First-principles data

The reaction C11H26NSi* + H2O → C11H27NSi + OH* at a full inhibitor layer of (dimethylamino)dimethyl(octyl)silane (bound by SiMe2(nOct)(NMe2) → SiC11H26N* + CH3*; 1.3 per nm²) on clean tungsten (110) surface (in-plane cell area 1.48 nm²) was studied in r²SCAN+rVV10 (remark: this method missed its lab check on layers' densities and losses), where its energy of the separated products relative to the separated reactants equals 1.86 eV and its reaction energy between isolated reactants and isolated products, surface annealed equals 1.74 eV.

Within HSE06-D3(BJ)//r²SCAN+rVV10, the reaction [C8H17O3P]H* + Hf(NMe2)4 → [C8H17O3P]Hf(NMe2)3* + HNMe2 (Hf(NMe2)4 = tetrakis(dimethylamido)hafnium) at a full inhibitor layer of octylphosphonic acid (bound by OctPO3H2 + NH2* → PC8H18O3* + NH3; 4.3 per nm²), less one molecule per cell, on a-Si$_{3}$N$_{4}$ with an areal density of 4.3 per nm² for NH$_{2}$ and 4.3 per nm² for NH (in-plane cell area 1.16 nm²) (remark: not checked against measurements; from a constrained structure, not a true saddle; its edge-sharing tetrahedra may be unusually reactive; one patch of a glass that a learned potential made; the reference layer relaxed to a lower form; the slab has a lower form) is found to have a TS energy relative to separated reactants of 0.76 eV and a barrier height measured from the adsorbed state of 1.43 eV.

The reaction [C6H5FN]* + HfCl4 → Cl* + [C6H5FN]HfCl3 at a full inhibitor layer of FC6H4NH2 (bound by FC6H4NH2 + OH* → C6H5NF* + H2O; 3.3 per nm²), less one molecule per cell, on amorphous HfO$_{2}$ with 6.7 OH/nm² (in-plane cell area 1.19 nm²) was studied in optB88-vdW//r²SCAN+rVV10 (remark: not checked against measurements; in the adsorbed product the ligand only bridges to the surface; one patch of a glass that a learned potential made), where its adsorbed-product state energy with respect to the isolated reactants equals -1.60 eV.

The reaction CoCp2 → Co(C5H5)* + C5H5* (CoCp2 = bis(cyclopentadienyl)cobalt) at a full inhibitor layer of butanethiol (bound by BuSH → C4H9S* + ½ H2; 5.7 per nm²), less one molecule per cell, on clean ruthenium (0001) surface (in-plane cell area 1.57 nm²) was studied in optB88-vdW//r²SCAN+rVV10 (remark: not checked against measurements; from a constrained structure, not a true saddle; the true top may be higher), where its TS energy relative to separated reactants equals 1.14 eV, its barrier height measured from the adsorbed state equals 1.81 eV and its increase in TS energy caused by the inhibitor, relative to the uninhibited surface, each at its best site equals 2.13 eV.

Within r²SCAN+rVV10, the reaction Hf(MeCp)2Me2 → Hf(MeCp)2Me* + Me* (Hf(MeCp)2Me2 = dimethylbis(methylcyclopentadienyl)hafnium) at a full inhibitor layer of butanethiol (bound by BuSH → C4H9S* + ½ H2; 6.1 per nm²) on clean copper (111) surface (in-plane cell area 1.48 nm²) (remark: not checked against measurements; a higher saddle may lie on the way; a surface atom is drawn up, over an unknown barrier; from a constrained structure, not a true saddle; the top may be a constrained point on the way into the layer) is found to have a TS energy relative to separated reactants of 3.41 eV and an increase in TS energy caused by the inhibitor, relative to the uninhibited surface, each at its best site of 3.88 eV.

SiCl4 adsorbed on Ge(100)-(2×1), with one H on each dimer atom (1.28 nm² cell, gas at 10 Pa) was studied in transition-state theory on rev-vdW-DF2//r²SCAN+rVV10 (remark: not checked against measurements), where its common logarithm of the fraction of sites occupied by the intact molecule at equilibrium at 250 °C, disregarding reactions equals -9.7.

Within transition-state theory on HSE06-D3(BJ)//r²SCAN+rVV10, the reaction O-H* + Hf(NMe2)4 → O-Hf(NMe2)3* + HNMe2 (Hf(NMe2)4 = tetrakis(dimethylamido)hafnium) at a full inhibitor layer of aniline (bound by aniline → C6H6N* + H*; 1.4 per nm²) on dried amorphous SiO2, with strained, exposed Si and 1.4 free OH per nm² (1.45 nm² cell, gas at 10 Pa) (remark: not checked against measurements; from a constrained structure, not a true saddle; one patch of a glass that a learned potential made; the slab has a lower form; with estimated vibrations) is found to have a k$_{B}$ T² d ln k/dT for the reaction from the adsorbed state at 250 °C of 0.67 eV, a lg(k/s⁻¹) for the reaction starting from the adsorbed state, 250 °C of 6.6, a log10(k$_{rev}$/s⁻¹) at 250 °C of 7.7 and a log10 γ (γ = reaction probability per collision) at 250 °C of 0.0.

Within transition-state theory on HSE06-D3(BJ)//r²SCAN+rVV10, the reaction Ru(tmm)(CO)3 → Ru(tmm)(CO)2* + CO (Ru(tmm)(CO)3 = tricarbonyl(trimethylenemethane)ruthenium) at a full inhibitor layer of butanethiol (bound by BuSH + OH* → C4H9S* + H2O; 5.8 per nm²), less one molecule per cell, on hydroxylated hexagonal La$_{2}$O$_{3}$(0001) (10.0 OH/nm²) (A = 1.20 nm², P = 10 Pa) (remark: not checked against measurements; from a constrained structure, not a true saddle; the slab has a lower form; the surface has many forms, and lower ones may exist; with estimated vibrations) is found to have a lg(k/s⁻¹) for the reaction starting from the adsorbed state, 250 °C of -25.6.

Within transition-state theory on r²SCAN+rVV10, the reaction O-H* + MoO2Cl2 → O-MoO2Cl* + HCl on GaN(0001) surface terminated by OH on three quarters of the top Ga and by H$_{2}$O on the remaining quarter (A = 1.05 nm², P = 10 Pa) (remark: this method missed its lab check on sticking probabilities; a lower path may exist; includes a rearrangement of the surface; other bonds change too; the polar slab has an unscreened field; the slab has a lower form) is found to have a log10 of the site-normalised net rate (s⁻¹) at 150 °C, parallel reactions not considered of 0.9, a log10 of the site-normalised net rate (s⁻¹) at 250 °C, parallel reactions not considered of 2.7, a log10 of the site-normalised net rate (s⁻¹) at 350 °C, parallel reactions not considered of 2.0 and a log10 of the site-normalised net rate (s⁻¹) at 450 °C, parallel reactions not considered of 1.3.

Within r²SCAN+rVV10, the reaction Ge-H* + RuO4 → Ge-(RuO4·H)* on Si$_{0.5}$Ge$_{0.5}$(100) with OH on the Si end and H on the Ge end of each dimer, placed on alternate sides of the row (in-plane cell area 1.22 nm²) (remark: this method missed its lab check on barriers; its electronic state is in doubt; one random arrangement of the alloy) is found to have a TS energy relative to separated reactants of -0.66 eV.

Within ωB97M-V//r²SCAN+rVV10, tetrakis(ethylmethylamido)hafnium adsorbed on dimerized Si(100)-(2×1) slab bearing one NH$_{2}$ per dimer along one side of the row and one H per dimer along the other (in-plane cell area 1.18 nm²) (remark: not checked against measurements; crowded by its periodic images) is found to have a molecular E$_{ads}$, negative for exothermic adsorption of -1.12 eV.

The reaction C6H5S* + H2 → PhSH + H* at a full inhibitor layer of benzenethiol (bound by PhSH → C6H5S* + ½ H2; 2.0 per nm²) on bare Mo(110) (1.54 nm² cell) was studied in r²SCAN+rVV10 (remark: the saddle covers only an earlier part of the step; the saddle may be that of another motion), where its Bader charge of the reacting S atom at the transition state equals -0.48 e.